[r2SCAN+rVV10 with HSE06 band edges] P63/mmc K3Bi(10-10) on Ibam SiSe2(110) (remark: this method missed its lab check): conduction band step from SiSe2 to K3Bi = -0.13 eV
[r2SCAN+rVV10 with HSE06 band edges] PbS(110)/Gd2Ti2O7(110) heterojunction (remark: 4f levels left out; this method missed its lab check): conduction band step from Gd2Ti2O7 to PbS = -1.28 eV
[r2SCAN+rVV10 with HSE06 band edges] BiInO3(100)/CdTe(110) heterojunction (remark: this method missed its lab check): conduction band step from CdTe to BiInO3 = 0.72 eV
[r2SCAN+rVV10 with HSE06 band edges] Fm-3m BaS(100) on P4/nmm BiOF(001) (remark: this method missed its lab check): conduction band step from BiOF to BaS = 1.05 eV
[r2SCAN+rVV10 with HSE06 band edges] I-43d Bi4Ge3O12(110) on P-3m1 SrMg2N2(10-11) (remark: this method missed its lab check): conduction band step from SrMg2N2 to Bi4Ge3O12 = -0.48 eV
[r2SCAN+rVV10 with HSE06 band edges] GeSe(001)/monoclinic BiVO4(010) heterojunction (remark: this method missed its lab check): conduction band step from BiVO4 to GeSe = 0.77 eV
[r2SCAN+rVV10 with HSE06 band edges] I4/mmm Ca4As2O(001) on I-43d Bi4Ge3O12(100) (remark: this method missed its lab check): conduction band step from Bi4Ge3O12 to Ca4As2O = 0.03 eV
[r2SCAN+rVV10 with HSE06 band edges] AlGaAs2(100) [zincblende (110)]/Bi2O2Se(103) heterojunction: conduction band step from Bi2O2Se to AlGaAs2 = 1.61 eV